Calculated properties

Calculations on migration of the helium interstitial in trinickel silicide (Ni3Si) (Pm-3m) (at the highest-energy saddle point for 3D diffusion, He coordinated by 1 Ni and 1 Si) with r2SCAN meta-GGA yield a nearest He–Ni separation of 1.58 Å, a nearest He–Si separation of 1.83 Å, a shortest distance from He to any Ni site of the undistorted host lattice of 1.12 Å and a site-to-site distance d for the He jump of 2.03 Å.